Computed values

At the HISS level, an O vacancy complexed with NH near the amorphous SiO2/monolayer MoS2 interface (distance from interface 1 into the amorphous SiO2: 1.8 Å) (remark: one site in one model; not checked against measurements) shows a binding energy (positive if bound) relative to a free NH radical, charge 0 before and after of 6.87 eV, a binding energy (positive if bound) relative to a free NH radical (Fermi level at mid-gap of monolayer MoS2) of 6.87 eV and a binding energy (positive if bound) relative to a free NH radical (Fermi level at the CBM of monolayer MoS2) of 6.87 eV.